harmonic phonons in HSE06 (with PBEsol+U's Born charges) run on V2Ca3O7 (No. 36) finished: root-mean-square displacement of O along one axis at 298 K by HSE06 = 0.084 Å, mean frequency of O's phonons by HSE06 = 412 cm⁻¹
harmonic phonons in HSE06 (as a correction to r2SCAN's) run on GaNaSi2O6 clinopyroxene finished: root-mean-square displacement of O along one axis at 298 K by HSE06 = 0.078 Å, mean frequency of O's phonons by HSE06 = 524 cm⁻¹